Computed values

With r²SCAN+rVV10, we obtain for the Ba2PBr(10-17) surface in R-3m, rhombohedral a surface formation energy of 0.5 J/m2. With r2SCAN, we obtain for the Cu2SiSe3(13-3) surface in Cc, monoclinic (remark: may be polar) a surface formation energy of 0.4 J/m2.